Calculated properties

Within LAK on r2SCAN geometries, an O atom (bonded to 2 In and 2 Zn; 3.84 Å from the defect) at an O vacancy holding two H (charge +2; as one H on metal and a hydroxyl; the missing O was bonded to 2 Ga and 1 Zn; nearest metals Ga at 1.9 Å, Ga at 1.9 Å, Zn at 2.6 Å, In at 3.6 Å and Ga at 3.8 Å) in InGaZnO<sub>4</sub> (amorphous, low density, 5.24 g/cm³) (remark: such values missed their lab check; a learned potential made the glass) is found to have a ¹⁷O C_Q of -1.33 MHz.